{"formula": "ScSb2", "sg": "P4/nmm", "xc": "r2SCAN+rVV10", "D_calc [g cm⁻³]": 6.13, "decomposition energy (negative if stable) [meV per atom]": 137, "cohesive energy Ec [eV atom⁻¹]": 3.88, "Fermi-level density of states [per eV per atom]": 0.24}
{"formula": "AgUVO6", "sg": "P21/c", "xc": "r2SCAN+rVV10", "total magnetic moment per atom [μ_B/atom]": 0.00}